Calculated properties

HISS predicts that rubidium thallium terbium sulfide (RbTl2Tb3S6) (space group C2/m) has a computed band-gap energy of 2.6 eV. HSE06+D3 predicts that a sheet of LaH2Cl (space group R-3m) (3 layers) has a computed band-gap energy of 3.2 eV. HSE06 gives the (100) face of In2AgSbTe2 (space group Cmc2_1) (13.7 Å film) a computed band-gap energy of 0.9 eV. rev-vdW-DF2 predicts that a (100)-oriented film of titanium tantalum silicide (TiTaSi) (about 11 Å thick (on the ordered crystal's own axes)) has a computed band-gap energy of 0.0 eV. HSE06 gives cobalt nickel platinum selenide (Co3NiPt4Se16) (space group P1) a computed band-gap energy of 0.0 eV. HISS predicts that the (110) surface of Nb2WCrC2 (space group P4mm) (6.7 Å film) has a computed band-gap energy of 0.0 eV. HSE06 gives MgCdZn2Si2O8 (space group Pm) a computed band-gap energy of 4.1 eV. r2SCAN+rVV10 predicts that a two-dimensional structure of silicon monotelluride (space group C2) (2 layers) has a computed band-gap energy of 0.6 eV. Measurements on bulk SiTe (amorphous) find an optical gap of 1.24 eV (mobility edge to mobility edge transition, pump-probe reflectivity). LAK predicts that hafnium silicon telluride (space group P4/nmm) has a computed band-gap energy of 0.0 eV. PBEsol gives a (010)-oriented film of rubidium silver chloride (RbAg2Cl3) (about 8 Å thick (on the ordered crystal's own axes)) a computed band-gap energy of 2.1 eV. r²SCAN predicts that the (010) face of barium magnesium aluminum arsenide (Ba2MgAl2As4) (space group C2/m) (6.1 Å film) (remark: doubtful: the cell's symmetry or starting geometry may have kept it from a lower structure) has a computed band-gap energy of 0.0 eV. r2SCAN+rVV10 gives a sheet of CaI2 (space group R-3m) (1 layer) a computed band-gap energy of 4.4 eV. As measured, bulk CaI2 (P-3m1) has a band gap of 6.0 eV. HISS predicts that Ta5TiIn2 (space group I4/mmm) has a computed band-gap energy of 0.0 eV. HSE06 predicts that the (11-20) face of tantalum tungsten molybdenum phosphide (Ta2WMoP4) (space group P-6m2) (6.5 Å film) has a computed band-gap energy of 0.0 eV. HSE06 gives tin silicide (SnSi3) (space group P-4m2) a computed band-gap energy of 0.6 eV. vdW-DF3-opt1 gives the (101) face of tantalum vanadium germanide (Ta4VGe3) (space group I4/mcm) (11.1 Å film) a computed band-gap energy of 0.0 eV. HSE06 gives zirconium tin platinum sulfide (ZrSnPtS6) (space group Cm) a computed band-gap energy of 2.0 eV. HISS gives the (110) face of Mg2STe (space group I-42d) (10.7 Å film) a computed band-gap energy of 3.7 eV. HSEsol predicts that the (10-10) face of NaICl2 (space group P6_3/mmc) (15.2 Å film) has a computed band-gap energy of 2.5 eV. DSH predicts that calcium magnesium sulfide (Ca2MgS3) (space group Immm) has a computed band-gap energy of 4.3 eV. r2SCAN+SOC gives palladium bismuth selenide (Pd5BiSe2) (space group I4/mmm) a computed band-gap energy of 0.0 eV. HSEsol predicts that zirconium oxide (Zr2O) (space group Pnnm) has a computed band-gap energy of 0.0 eV. PBEsol gives V2MoAu (space group P4/mmm) a computed band-gap energy of 0.0 eV. HISS predicts that a two-dimensional structure of Ti2PS2 (space group R-3m) (2 layers) has a computed band-gap energy of 0.0 eV.